DFT results

When iron(III) selenate (space group R-3) is calculated with r2SCAN+U, the magnetic moment per atom is 0.0 μB per atom.
When CsSr5N10 (space group P4/nmm) is calculated with r2SCAN+rVV10, the crystal density is 4.05 g/cm3, the energy relative to competing phases is 34 meV per atom, the E_coh is 4.30 eV per atom and the DOS at the Fermi level is 0.21 per eV per atom.